Simulation summary

the P21/c monoclinic phase of ZrO2 with La dopants at 12.5% of cation sites and charge-neutralizing O vacancies at 3.12% of sites (clamped to the polar phase's (001) plane at -2% biaxial strain, in its own lowest orientation, one quasi-random Zr28La4O62 cell) was studied in r2SCAN+rVV10 (remark: not checked against measurements), where its mean static permittivity (at fixed strain) equals 23.2, its static permittivity normal to the film (at fixed strain, with its long axis along the film's normal and its twofold axis in the film's plane) equals 19.6, its mean optical permittivity equals 4.81, its lowest principal static permittivity (at fixed strain) equals 18.9, its middle principal static permittivity (at fixed strain) equals 21.7 and its highest principal static permittivity (at fixed strain) equals 29.0.
Within hybrid DFT (HSE06), interstitial H near the interface of SiO2 on the polar faces of 4H-SiC (2.4 Å into the 4H-SiC from interface 2, the C face, (000-1), of 4H-SiC against SiO2, bonded to 1 C + 1 Si at charge +1, bonded to 1 C at charge -1) (remark: one site in one model) is found to have a net spin moment (charge state 0) of 1 μB, a length of the H atom's shortest bond, to C (charge state 0) of 1.08 Å, an intrinsic atomic orbital (IAO) charge of the H atom (charge state 0) of 0.16 e and a largest Hirshfeld spin of one atom, on C (charge state 0) of 0.59 μB.
the gas-phase dissociative ionization e⁻ + Al(C5Me5)Me → Al(C5Me5)⁺ + CH3 + 2 e⁻ was studied in B2GP-PLYP-D3(BJ)//ωB97X-D3(BJ) (remark: not checked against measurements), where its thermochemical threshold energy at 0 K equals 8.04 eV.
interstitial O at the coincidence interface of tetragonal MoSi2(110) with TiN(001) (one solute atom per 1.06 nm², matched at 6:12 surface cells, rotated by 1.7°, TiN strained by 2.7% and -3.8%) was studied in RPBE (remark: not checked against measurements; an idealized interface, with no sites tried inside the TiN), where its segregation energy from an interstitial site in bulk MoSi2 (negative if bound) (most stable site) equals -3.18 eV.
gas-phase OBr2 fragmenting into BrO and atomic bromine was studied in B2GP-PLYP-D3(BJ)//ωB97X-D3(BJ) (remark: not checked against measurements), where its bond dissociation energy at 0 K equals 1.31 eV.
Within rev-vdW-DF2//r2SCAN+rVV10, the reaction O-H* + MoOF4 → O-MoF4(OH)* on non-crystalline Ta2O5 with 4.7 surface OH groups per square nanometer (1.27 nm² cell) (remark: not checked against measurements; one patch of a glass that a learned potential made; other bonds change too; the slab has a lower form) is found to have a reaction energy (from the separated reactants to the adsorbed products, with the surface annealed) of -1.42 eV.
An ordered monolayer of the thiol C6H5F9S (R-SH → RS* + H*, R = 1H,1H,2H,2H-perfluorohexyl, H* on a surface anion) on pristine (111) face of Cu2O (3.23 molecules per nm², 1 per cell) was studied in optB88-vdW on rev-vdW-DF2 geometries (remark: not checked against measurements; a non-stoichiometric surface may be more stable; includes a rearrangement of the surface), where its reaction energy per molecule (from the uncoated surface and the gas, negative if favourable) equals -2.47 eV.
Within ωB97X-D3(BJ), the gas-phase reaction In(CH3)3 + HCOOH → In(HCOO)(CH3)2 + CH4 is found to have an activation entropy at 298 K and 1 bar (from separated reactants, singlet path) of -177.6 J/(mol K) and a zero-point contribution to the activation enthalpy (from separated reactants, singlet path) of -4.0 kJ/mol.
a free-standing (110) film of 4 cation layers cut from rutile (P42/mnm) TiO2 (2×1 cell, with 2 × (O replaced by NH) on each face per 38 Å² cell) was studied in one-shot HSE06 on r2SCAN+rVV10 orbitals and geometries (remark: not checked against measurements; sensitive to the arrangement of H; the k-mesh can miss a band edge), where its ionisation energy (mean of both faces) equals 6.40 eV.
Within LAK on r2SCAN geometries, an In atom (bonded to 5 O; 2.87 Å from the defect) at an O vacancy (charge +2; the missing O was bonded to 1 In, 1 Ga and 1 Zn; nearest metals Ga at 1.7 Å, Zn at 2.4 Å, In at 2.9 Å, Zn at 3.1 Å and In at 3.6 Å) in a-InGaZnO4 obtained at a quenching rate of 270 K ps⁻¹ (remark: such values missed their lab check, which had only other elements; a learned potential made the glass; the structure isn't a minimum in HSE06) is found to have a quadrupole coupling C_Q of ¹¹⁵In of 300 MHz.
Within r2SCAN+rVV10, bis(ethylcyclopentadienyl)ruthenium adsorbed on a full inhibitor layer of dichlorodimethylsilane (bound by SiMe2Cl2 → SiC2H6Cl* + Cl*; 1.7 per nm²) on pristine (100) surface of TiN (1.78 nm² cell) (remark: not checked against measurements) is found to have a molecular adsorption energy (negative if bound) of -1.02 eV.
the formation of 2 O* from O2* on the Si-terminated (112) facet of tetragonal MoSi2 initially covered by 7.3 O adatoms per nm² (1.24 nm² cell) was studied in r2SCAN+rVV10//rev-vdW-DF2 (remark: not checked against measurements; the surface itself rearranges; the layer rearranges into a lower form than its reference; an adsorbed state may be short-lived; it may split as it lands; the layer has a lower arrangement that the search missed; may include a further rebuilding of the surface), where its reaction energy (each species adsorbed separately) equals -6.10 eV.
Vacancy-mediated migration of Na in NiAl (space group Pm-3m) (on Al's site, paired with a vacancy of Al) was studied in optB86b-vdW on r2SCAN geometries (remark: not checked against measurements; an upper bound; activation energies built on it missed their lab check), where its migration barrier (in all three dimensions) equals 1.95 eV and its top of the highest hop in which the guest moves (above the lowest guest-vacancy pair) equals 1.06 eV.
Within a collision-limit estimate on ωB97M-V//PBE0-D3(BJ), the gas-phase reaction ZrMe3 → ZrMe2 + Me (remark: not checked against measurements; spin-contaminated; a ground state's spin is unsure) is found to have a log10 of an upper bound on the high-pressure rate constant in s⁻¹ (200 °C) of -17.4, a log10 of an upper bound on the high-pressure rate constant in s⁻¹ (300 °C) of -11.4 and a log10 of an upper bound on the high-pressure rate constant in s⁻¹ (400 °C) of -7.2.
Within PBEsol (partly with r2SCAN force constants) + T-matrix and Boltzmann transport, interstitial Mg in zinc-blende GaAs (space group F-43m) (charge +2, no free-carrier scattering) (remark: the same calculation in r2SCAN missed its lab check on dopants that give free carriers; the defect's scattering is probably a little low) is found to have a lattice thermal conductivity at 300 K (1e17 defects/cm³) of 35.9 W/(m K), a lattice thermal conductivity at 300 K (1e18 defects/cm³) of 35.8 W/(m K), a lattice thermal conductivity at 300 K (1e19 defects/cm³) of 34.3 W/(m K), a lattice thermal conductivity at 300 K (1e20 defects/cm³) of 26.2 W/(m K) and a lattice thermal conductivity at 300 K (1e21 defects/cm³) of 14.0 W/(m K).
the V_O+H complex in a-InZnO with In:Zn = 2:1 (mean over 6 sites with 3 In around the site) was studied in hybrid DFT (HSE06) (remark: a learned potential made the glass; not checked against measurements), where its reaction energy per H of filling the vacancy from H2 gas (negative if favourable) (charge 0 when empty and +1 when filled, Fermi level at the conduction band minimum) equals -0.46 eV and its reaction energy per H of filling the vacancy from H2 gas (negative if favourable) (charge +2 when empty and +1 when filled, Fermi level at the conduction band minimum) equals -0.04 eV.